First-principles data

C5 Ta8 (R-3m, no. 166) ([0001] axis strained uniaxially by -1.5%) was studied in DFT (PBE), where its average DOS within approximately ±0.4 eV of the Fermi level equals 0.427 states/eV per atom, its strain energy per atom equals 3.146 meV per atom and its uniaxial stress σ (positive in tension) equals -4.624 GPa.
RbAgF3 (Pm-3m) (started as Pm-3m) was studied in DFT-LDA, where its average DOS within approximately ±0.4 eV of the Fermi level equals 0.254 states/eV per atom, its isotropic shear modulus μ (Hill approximation) equals 21.98 GPa, its VRH Young's modulus equals 60.52 GPa, its elastic stiffness c11 equals 131.6 GPa, its elastic stiffness c12 equals 57.06 GPa and its elastic stiffness c44 equals 15.20 GPa.
Within DFT-LDA, Ag4Ga7Al (Amm2) is found to have an average DOS within approximately ±0.4 eV of the Fermi level of 0.323 states/eV per atom.
Within r2SCAN meta-GGA, Cr3 Hf2 N6 Zr1 (Amm2, no. 38) is found to have an average DOS within approximately ±0.4 eV of the Fermi level of 0.277 states/eV per atom, a spin polarization around the Fermi energy of 14.44 % and a highest spin moment of any atom of 2.877 μ_B.
Within GFN1-xTB (tight binding), C7 Ge5 (Cm, no. 8) (-2.25% biaxial strain in (010), no Poisson relaxation) is found to have an average DOS within approximately ±0.4 eV of the Fermi level of 0.147 states/eV per atom.
W5Mo2N7 (P-6m2) (+2% uniaxial strain along [0001]) was studied in r2SCAN meta-GGA, where its average DOS within approximately ±0.4 eV of the Fermi level equals 0.514 states/eV per atom, its strain energy per atom equals 5.993 meV per atom and its uniaxial stress σ (positive in tension) equals 9.727 GPa.
Within DFT (PBEsol), NbC (niobium(IV) carbide) (P6$_{3}$mc, no. 186) is found to have an average DOS within approximately ±0.4 eV of the Fermi level of 0.516 states/eV per atom.
NbTi3O8 (Immm) (-1.5% biaxial strain in the (001) plane, other dimensions held) was studied in DFT (PBEsol) (remark: doubtful: the average over energy may be far from the value at the Fermi level itself, and can even change the other way), where its average DOS within approximately ±0.4 eV of the Fermi level equals 0.341 states/eV per atom.